First-principles data

According to HSE06 hybrid DFT, interstitial O in amorphous InGaZnO4 of low density (5.53 g/cm³) (at a site where it rests at charge 0 as a peroxide ion, with O bonded to In at 2.29 Å, In at 2.29 Å, and O bonded to In at 2.12 Å, In at 2.22 Å, In at 2.31 Å) (remark: a learned potential made the glass; not checked against measurements, and a related check on crystals missed; the RPA puts such levels lower in energy; one site in one model) has a transition level below conduction band (0/-2) of 1.22 eV. At the HSE06-D3(BJ)//r2SCAN+rVV10 level, the etch step (*O)Si(CH3)3 + HF(g) → *OH + SiF(CH3)3(g) (HF breaking the last Si-O back bond) on α-cristobalite SiO2(101) with 4.9 single silanols per nm² (1.63 nm² cell) (remark: not checked against measurements) shows an adsorption energy before reaction (negative if bound) of -0.66 eV, a reaction energy (from the separated reactants to the separated products) of -0.01 eV, a reaction energy (from the separated reactants to the adsorbed products, before desorption) of -0.62 eV and a desorption energy of the gaseous product of 0.61 eV.